DFT results

Crystal & Symmetry & System & Method & Remark & Result \\
\hline
monoclinic HfO$_2$ & - & Nb-for-Hf substitution next to a C-for-O substitution, charge -2, spin 1/2, on the O site with 4 Hf at a mean 2.20 Å, about C1 symmetry, nucleus: O with 2 Hf at 2.03 to 2.09 Å and 1 Nb at 2.10 Å, 2.1 Å from the atom with the most spin & PBEsol on HSE06 geometries & the sign means little, as η is near 1 & ¹⁷O C$_Q$ -1.43 MHz \\
HfSiO$_4$ & I4$_1$/amd, no. 141 & Y-for-Hf substitution next to antisite Si on the Hf sublattice, charge -2, spin 1/2, about C1 symmetry, nucleus: O with 2 Si at 1.65 to 1.70 Å and 1 Y at 2.39 Å, 1.7 Å from the atom with the most spin & r2SCAN on HSE06 geometries & - & ¹⁷O C$_Q$ -5.62 MHz; net unpaired spin inside the atomic Voronoi polyhedron 0.042 electrons \\